First-principles data

With r²SCAN, we obtain for K3CdB5O10 in P21/c an average Bader volume per K atom of 19.9 Å3, an average Bader volume per Cd atom of 16.1 Å3, an average Bader volume per B atom of 1.6 Å3 and an average Bader volume per O atom of 16.8 Å3.

Calculations on SrCa5Se6 in C2/m with r²SCAN+rVV10 yield an effective mass of holes in the b direction of 0.76 m_0 and a mh* perpendicular to that direction of 0.77 m_0.

Calculations on CsNdCdTe3 in Cmcm with r²SCAN+rVV10 yield a formation energy from the elements of -1.32 eV/atom.

Calculations on monoclinic CrMgCaO4F in C2/c, No. 15 with r²SCAN+U yield an average Bader volume per Ca atom of 12.1 Å3, an average Bader volume per Mg atom of 4.5 Å3, an average Bader volume per Cr atom of 7.5 Å3, an average Bader volume per O atom of 15.1 Å3 and an average Bader volume per F atom of 13.0 Å3.

With r²SCAN+rVV10 shifted to the HSE06 gap, we obtain for orthorhombic YI2F in Immm, No. 71 a zero-frequency electronic refractive index of 1.95, a high-frequency dielectric constant ε∞ of 3.82, an index of refraction at 589 nm of 2.02, a long-wavelength birefringence of 0.299, a 589 nm birefringence of 0.357 and an Abbe coefficient of 19.

Calculations on monoclinic Rb2SHBr in P21/m, No. 11 with r²SCAN+rVV10 yield an energy separation between the two highest valence bands of 0.02 eV.

With r²SCAN, we obtain for monoclinic CsLi2O3H3 in P21/m, No. 11 a mh* (29° from a) of 4.7 m_0, a hole effective mass at 29° from the normal to the ab plane of 5.9 m_0 and an effective mass of holes in the b direction of 15 m_0.

With r²SCAN+U, we obtain for trigonal MoTaHfO6 in P-31c, No. 163 an elastic tensor component C11 of 382 GPa, an elastic tensor component C12 of 176 GPa, an elastic tensor component C13 of 127 GPa, an elastic tensor component C33 of 198 GPa, an elastic tensor component C44 of 109 GPa and an elastic tensor component C15 of 19.0 GPa.

Calculations on orthorhombic NiHf2B2 in Cmmm, No. 65 with r²SCAN yield an absolute local spin moment on Ni including SOC of 0.37 Bohr magnetons.

With r²SCAN, we obtain for monoclinic In5Co2Ti4 in P2/m, No. 10 a d ln M/d ln V of 3.61 and a bulk modulus (K) of 103 GPa.

Calculations on monoclinic Pt2Rh2W in C2/m, No. 12 with r²SCAN yield an interband ε2 averaged over 800–2500 nm of 65.

Calculations on Sc2CrFe3 in P63/mmc with r²SCAN yield a net magnetization of 0.37 T and a spin polarization at EF of -2 %.

Calculations on orthorhombic InLa5 in Cmmm, No. 65 with r²SCAN yield a plasma frequency ωp of 3.30 eV, a Fermi-surface rms average of vF of 3.58 ×10⁵ m/s, a λ × ρ0 of 17.2 ×10⁻¹⁶ Ω m², a lowest Drude plasma frequency of 3.15 eV, a max. plasma freq. of 3.47 eV and a product of resistivity and electron mean free path along the most favourable axis of 15.3 ×10⁻¹⁶ Ω m².

Calculations on tetragonal Fe2GeO4 (iron orthogermanate) in I41/a, No. 88 with r²SCAN+U yield a DOS effective mass md* of the conduction band of 0.37 m_0, a NC (300 K) of 5.7e+18 cm^-3, a spacing of the two lowest conduction bands in the spin channel of the CBM of 0.89 eV, a hole mass of 45 m_0, a m*_DOS,h of 20 m_0 and a Nv at 300 K of 2.2e+21 cm^-3.

Calculations on monoclinic Sb3Te2Se2 in C2/m, No. 12 with r²SCAN+rVV10 yield an electric field gradient Vzz at Te of -4.56 ×10²¹ V/m², a Te-site field-gradient asymmetry parameter of 0.13, an electric field gradient Vzz at Se of -5.19 ×10²¹ V/m² and a Se-site field-gradient asymmetry parameter of 0.09.

With r²SCAN+rVV10, we obtain for monoclinic PbTlCs2Br6 in P21/c, No. 14 an average Bader volume per Cs atom of 41.1 Å3, an average Bader volume per Tl atom of 24.5 Å3, an average Bader volume per Pb atom of 23.7 Å3 and an average Bader volume per Br atom of 41.7 Å3.

With r²SCAN, we obtain for LaNiCuAs2 in I-4m2 a ρ × λ (worst axis) of 16.1 ×10⁻¹⁶ Ω m².

Calculations on tetragonal Ga2Rh9W in P4/mmm, No. 123 with r²SCAN yield a W 5d contribution to N(EF) in states per eV per W atom of 0.55, a Rh 4d contribution to N(EF) in states per eV per Rh atom of 0.94, a Ga 4s contribution to N(EF) in states per eV per Ga atom of 0.22 and a Ga 4p contribution to N(EF) in states per eV per Ga atom of 0.18.

Calculations on tetragonal AlGa2Ta5 in I4/mcm, No. 140 with r²SCAN yield a ρ × λ (worst axis) of 34.0 ×10⁻¹⁶ Ω m².

With r²SCAN, we obtain for tetragonal SnGaCuRhLa in P4/nmm, No. 129 a lanthanum 5d occupation number per atom of 2.1, a mean energy of the filled lanthanum 5d states measured from the Fermi level of -2.35 eV, a lanthanum 4f occupation number per atom of 0.2, a mean energy of the filled lanthanum 4f states measured from the Fermi level of -1.64 eV, a rhodium 4d occupation number per atom of 8.5 and a mean energy of the filled rhodium 4d states measured from the Fermi level of -2.44 eV.

Calculations on orthorhombic Th5AsS4 in Immm, No. 71 with r²SCAN yield an unscreened plasma energy of the conduction electrons of 5.06 eV, a minimum unscreened plasma energy over polarizations of 4.98 eV, an energy of the lowest plasmon mode of 13.37 eV, a LSPR quality factor −ε′/ε″ (λ = 633 nm) of 1.7, a total solar absorptance of an opaque surface of 32 % and a daylight transmission at 10 nm thickness of 62 %.

With r²SCAN+rVV10, we obtain for Ba2SrZn2P4 in C2/m a theoretical band-gap energy of 0.05 eV.

With r²SCAN, we obtain for orthorhombic Ni3HfSc2 in Cmmm, No. 65 a Fermi-level density of states of 0.73 per eV per atom.

With r²SCAN, we obtain for tetragonal Ru3TiZr2 in P4/mmm, No. 123 an interband ε2 at 0.5 eV of 24, an interband ε2 at 0.75 eV of 34, an interband ε2 at 1 eV of 26, an interband ε2 at 1.25 eV of 24, an interband ε2 at 1.5 eV of 24 and an interband ε2 at 2 eV of 29.

With r²SCAN, we obtain for orthorhombic NiY4Ge8 in Pmm2, No. 25 an yttrium 4d occupation number per atom of 2.2, a mean energy of the filled yttrium 4d states measured from the Fermi level of -2.54 eV, a nickel 3d occupation number per atom of 8.9, a mean energy of the filled nickel 3d states measured from the Fermi level of -2.45 eV, a germanium 4s occupation number per atom of 1.4 and a mean energy of the filled germanium 4s states measured from the Fermi level of -8.44 eV.

With HSE06, we obtain for trigonal NiAg2Rb3Br9 in P-3m1, No. 164 a size of the largest magnetic moment inside any nickel atomic sphere of 1.56 Bohr magnetons.

With r²SCAN, we obtain for orthorhombic AuBiO3 in Pbcm, No. 57 a hydrostatic pressure coefficient of the energy gap of 2.3 meV/GPa, a theoretical band gap volume deformation potential of -0.18 eV, a theoretical direct-gap volume deformation potential aV of 0.79 eV and a bulk modulus (K) of 78.2 GPa.

Calculations on triclinic SrZrP2O8 in P-1, No. 2 with r²SCAN yield a hydrostatic pressure coefficient of the energy gap of 30.5 meV/GPa, a theoretical band gap volume deformation potential of -1.98 eV, a theoretical direct-gap volume deformation potential aV of -1.95 eV and a bulk modulus (K) of 65.0 GPa.

With r²SCAN+rVV10, we obtain for triclinic V2EuO2F8 in P-1, No. 2 an electric field gradient Vzz at V of -0.89 ×10²¹ V/m², a V-site field-gradient asymmetry parameter of 0.93, a magnitude of the V quadrupole coupling constant of 1.12 MHz, a highest pure quadrupole resonance frequency of vanadium of 0.218 MHz, an electric field gradient Vzz at O of -1.47 ×10²¹ V/m² and an O-site field-gradient asymmetry parameter of 0.22.

Calculations on Y2Al3Si in Pmm2 with r²SCAN yield an Y 4d contribution to N(EF) in states per eV per Y atom of 0.64, an Al 3p contribution to N(EF) in states per eV per Al atom of 0.23 and a Si 3p contribution to N(EF) in states per eV per Si atom of 0.11.

Calculations on tetragonal Ni5TiGe in P4/mmm, No. 123 with r²SCAN yield a B0 of 189 GPa.

Calculations on monoclinic Ir3Bi7O18 in Cm, No. 8 with r²SCAN yield an elastic tensor component C11 of 152 GPa, an elastic tensor component C12 of 46.3 GPa, an elastic tensor component C13 of 43.1 GPa, an elastic tensor component C22 of 232 GPa, an elastic tensor component C23 of 77.4 GPa and an elastic tensor component C33 of 204 GPa.